Q: What does r²SCAN+rVV10 give for Cu$_{2}$HfI$_{6}$ (Pc)?
A: The calculated band gap is 1.80 eV.

Q: What does HSE06 give for BiLaO$_{9}$W$_{2}$ (C2/c)?
A: The calculated band gap is 5.23 eV.

Q: What does HSE06 give for AlBa$_{3}$FO$_{4}$ (I4/mcm)?
A: The calculated band gap is 5.51 eV.

Task: estimate the r2SCAN result for CuO$_{2}$Ti$_{4}$ (P6$_{3}$/mmc).
Answer: calculated band gap 0.00 eV